| compound | space group | functional | theoretical band gap [eV] |
|---|---|---|---|
| orthorhombic BiTi11Ge11TaO48 | Amm2 | HSE06 | 1.73 |